Compound	Space group	Case	Method	Remark	Result	experiment
intermetallic Au3Cu5Sn8	P2/m	-	LAK	-	density of states N(E) averaged over approximately E_F ± 0.4 eV 0.317 states/eV per atom	-
2H-S2V	-	two-dimensional (2D) nanosheet, 2-layer stack	PBE+D3(BJ)	-	magnetization M 0.3 μB per atom	-
intermetallic RhCuAl4 (100) surface	I422	8.9 Å thick film	PET-MAD-S 1.6 (machine-learned potential)	-	surface energy per unit area 1.7 J m⁻²	-
MnZnO2 (manganese zinc oxide)	P1	-	HSE06	-	theoretical maximum gap around the Fermi energy 1.893 eV; theoretical HOMO-LUMO gap 1.893 eV; max. atomic spin moment m_s 4.014 μB	-
MnP-type NiSi	-	Al-on-Si substitution (AlSi), substituted fraction x = 1/16	PBEsol	-	energy of substitution 0.1 eV	-
In2GaP3 (indium gallium phosphide)	Cmc21	-	PET-OMat-S (machine-learned potential)	-	incompressibility 64 GPa	-
orthorhombic tridymite (O2Si)	C2221	(110)-oriented surface, 13.2 Å thick film	PBE+D3(BJ)	doubtful: it includes the strain energy of another functional's geometry	surface energy per unit area 1.9 J m⁻²	O2Si (amorphous): mean surface energy = 0.26 J/m² (296 K, total surface energy (enthalpy), heat of solution)
intermetallic FeCoPtNi9	P3m1	-	EAM (force field)	-	incompressibility 187 GPa	-
HfS2Se2Zr	P3m1	Br-on-Se substitution (BrSe) (next to 3 Hf), substituted fraction x = 1/8	vdW-DF-cx	doubtful	total magnetic moment per cell 0.002 μB; max. atomic spin moment m_s 0.000 μB	-
intermetallic W3Mo2	I4/mmm	-	PBE	-	density of states N(E) averaged over approximately E_F ± 0.2 eV 0.499 states/eV per atom	-
CN2TiW2	P-6m2	-	PBEsol	without LO-TO splitting	highest phonon wavenumber at q = 0 (without LO–TO splitting) 720 cm⁻¹	-
Rh	-	slab model of the (110) surface, thickness ≈ 8 Å, Ni substituted for the outermost Rh	LDA	-	theoretical band-gap energy 0.0 eV	-
Hf3Se4Te2	P-3m1	Br-on-Te substitution (BrTe), substituted fraction x = 1/8	LDA	-	density of states N(E) averaged over approximately E_F ± 0.4 eV 0.200 states/eV per atom	-
chalcopyrite CdGeAs2	I-42d	(110) surface, 6.3 Å film	PBEsol	-	electron affinity (EA) 4.8 eV	-
Cs2MgCdBr6 (cesium magnesium cadmium bromide)	P-3m1	-	LDA+SOC	doubtful	directionally averaged hole effective mass (harmonic mean) 1.157 mₑ	-
Al2As3Ga2Sb (11-20) surface	R3m	4.1 Å thick film	LDA	-	ionization potential 5.4 eV	-
α-OTi (010) surface	C2/m	6.2 Å thick film	PBEsol	-	surface energy per unit area 1.4 J m⁻²	-
intermetallic PdNiAlBi	Pmn21	-	MACE-MPA-0 (machine-learned potential)	-	ΔH_f -0.4 eV atom⁻¹	-
LiOH	-	sheet	HSE03	-	ionization potential 6.2 eV	-
PtS2 (platinum sulfide)	P-3m1	two-dimensional (2D) nanosheet, 2-layer stack	HSEsol	-	electron affinity (EA) 4.7 eV	-
O7Sc2SiTi	Cm	-	r2SCAN	-	lowest ω_opt(Γ) (< 0 if imaginary) 148.3 cm⁻¹	-
GeSi2C2Sn	P3m1	neutral Sn vacancy, 24-atom cell	optB88-vdW	-	density of states N(E) averaged over approximately E_F ± 0.4 eV 0.245 states/eV per atom	-
BaAl2Te4 (barium aluminum telluride)	I422	(100)-oriented surface, 16.9 Å thick film	HSE06	-	theoretical minimum direct energy gap 2.412 eV	-
Ca3PbI8 (calcium lead iodide)	P-3m1	-	PBEsol+D3(BJ)	-	theoretical band-gap energy 3.2 eV	-
Ge3N8Si3	Cc	-	PBEsol	-	a-axis lattice constant 8.011 Å; b-axis length 13.78 Å; unit-cell parameter c 5.796 Å; lattice angle β of the conventional cell 90.84 degrees	-
intermetallic PdZn (11-20) surface	R-3m	4.2 Å thick film	SevenNet-l3i5 (machine-learned potential)	-	surface energy per unit area 1.4 J m⁻²	-
Cs2HfS3 (cesium hafnium sulfide)	P21/m	(010)-oriented surface, 7.7 Å thick film	PET-MAD-S 1.6 (machine-learned potential)	-	surface energy per unit area 0.2 J m⁻²	-
HfSSe	C2/m	-	LDA	-	directionally averaged hole effective mass (harmonic mean) 0.309 mₑ	-
Sc5Cl8 (scandium chloride)	C2/m	two-dimensional (2D) nanosheet, 2-layer stack	PBE+D3(BJ)	-	work function 3.6 eV	-
AlN (aluminum nitride)	F-43m	(110)-oriented surface, 9.3 Å thick film	r2SCAN	doubtful: it includes the strain energy of another functional's geometry	surface energy per unit area 2.5 J m⁻²	-
AsBiBrNa	R3m	two-dimensional (2D) nanosheet, 1L	r2SCAN	doubtful	electron affinity (EA) 3.6 eV	-
C8Si7Sn	Cm	B-on-C substitution (BC) (site 3 of 8), substituted fraction x = 1/16	LDA	-	theoretical maximum gap around the Fermi energy 1.641 eV; theoretical HOMO-LUMO gap 0.000 eV	-